DFT results

Within AFQMC on cohesion (against r2SCAN+rVV10), alpha-PbO (P4/nmm) is found to have a ΔE_coh (AFQMC − DFT) of 0.05 eV atom⁻¹. CoIr2S5 (C2/c) was studied in HSE06+D3, where its calculated minimum direct band gap equals 0.83 eV and its calculated density equals 8.06 g/cc. Nb2MoO7 (C2/c) was studied in r2SCAN+rVV10, where its calculated density equals 5.58 g/cc, its formation energy with respect to competing phases equals 46 meV per atom, its atomization energy per atom equals 6.60 eV atom⁻¹ and its DOS at EF equals 0.11 per eV per atom. Within DFT-r2SCAN, B20 RuGe is found to have a calculated density of 10.09 g/cc and an atomization energy per atom of 5.35 eV atom⁻¹. Within r2SCAN+rVV10, MoSe3 (P2) is found to have a calculated density of 5.75 g/cc, a formation energy with respect to competing phases of 22 meV per atom and an atomization energy per atom of 4.07 eV atom⁻¹. Tl2Sb2SeS3 (P-1) was studied in vdW-DF-cx, where its E_form equals -0.3 eV atom⁻¹. Pt2GaSe5F (Pmmn) was studied in r2SCAN+rVV10, where its E_form equals -0.8 eV atom⁻¹. Within DFT-HSE06, CsAgI2 (C2/c) is found to have a calculated minimum direct band gap of 3.56 eV. RaMn2N2 (I4/mmm) was studied in DFT-r2SCAN, where its cell volume per atom equals 15 A^3/atom. Within r2SCAN+U, Rb3Cu2O5 (Cmcm) is found to have a shear modulus of elasticity of 10 GPa and an elastic modulus of 27 GPa. Within DFT-r2SCAN, U3N5 (Cmcm) is found to have a calculated Eg of 0.3 eV. Ta2VC2 (R-3m) was studied in DFT-r2SCAN, where its shear modulus of elasticity equals 172 GPa and its elastic modulus equals 426 GPa. AgTe2 (Pa-3) was studied in r2SCAN+rVV10, where its cell volume per atom equals 28 A^3/atom. The (2 0 1) surface of naquite (FeSi) was studied in DFT-r2SCAN, where its surface formation energy equals 2.1 J/m². PdRuMoO6 (C2/c) was studied in DFT-r2SCAN, where its calculated density equals 5.67 g/cc, its formation energy with respect to competing phases equals 121 meV per atom and its atomization energy per atom equals 5.00 eV atom⁻¹. Cu2ZnMn(AsO4)2 (C2/m) was studied in r2SCAN+U, where its maximum local magnetic moment equals 4.23 μB, its magnetisation μ0M equals 0.00 T and its energy of the lowest non-ferromagnetic order relative to the ferromagnetic state equals -2 meV per magnetic atom. The (21-31) surface of Y2Mn3Ga (R-3m) was studied in DFT-r2SCAN, where its surface formation energy equals 1.4 J/m². sarcopside-type Ni3(PO4)2 was studied in r2SCAN+U, where its average discharge voltage to a 1.5 V cutoff vs. Li metal equals 2.77 V, its capacity for lithium uptake on discharge to 1.5 V equals 439 mAh/g, its ΔV/V (Li half-cell, discharged to 1.5 V) equals 33 % and its share of the capacity that could be charge-compensated by complete reduction of nickel equals 100 %. Sc3Si (Pnma) was studied in DFT-r2SCAN, where its E_form equals -0.5 eV atom⁻¹. Within DFT-r2SCAN, Sr4TiV3O12 (Im-3m) is found to have a shear modulus of elasticity of 121 GPa and an elastic modulus of 302 GPa. Within DFT-r2SCAN, Ti2NiB3 (P-3m1) is found to have a calculated density of 5.27 g/cc, a formation energy with respect to competing phases of 167 meV per atom, an atomization energy per atom of 6.21 eV atom⁻¹ and a DOS at EF of 0.31 per eV per atom. Within DFT-HSE06, PbIn2Te4 (P4/nbm) is found to have a calculated Eg of 0.8 eV. TaNb2O8 (C2/m) was studied in DFT-r2SCAN, where its E_form equals -2.8 eV atom⁻¹. CuSiO3 (Pmma) was studied in r2SCAN+U, where its calculated density equals 4.01 g/cc. Within r2SCAN+rVV10, FeGeTe3 (Pmn21) is found to have a cell volume per atom of 24 A^3/atom. Within DFT-r2SCAN, the (3 1 1) surface of MoFe3Al6Si2 (C222) (remark: may be polar) is found to have a surface formation energy of 1.8 J/m². Within r2SCAN+U, Na2Mn3SiO6 (P31m) is found to have a cell volume per atom of 13 A^3/atom. Within DFT-r2SCAN, Co3NiPt4 (P4/mmm) is found to have a magnetization M of 1.1 μB per atom. Within DFT-r2SCAN, the (110) surface of ZnHf2O5 (Cc) is found to have a surface formation energy of 1.4 J/m². Within r2SCAN+rVV10, In2GeSe5 (R-3m) is found to have a calculated density of 6.03 g/cc, a formation energy with respect to competing phases of 224 meV per atom, an atomization energy per atom of 3.17 eV atom⁻¹ and a DOS at EF of 0.18 per eV per atom. Within PBEsol+DMFT at 600 K with a fixed double counting, paramagnetic, Fe3NS2 (Cmc21) (double counting: fixed, bands: pbesol, kelvin: 600) is found to have a DMFT-calculated electronic gap of the paramagnet of 0.0 eV, a maximum persistent local magnetic moment along one axis in the paramagnetic state (DMFT) of 2.83 μB and a highest DMFT-calculated instantaneous local moment along the quantization axis of 3.06 μB. Within DFT-HSE06, Mn2GaAl(AsO4)4 (C2) is found to have a calculated density of 3.41 g/cc and a formation energy with respect to competing phases of 50 meV per atom.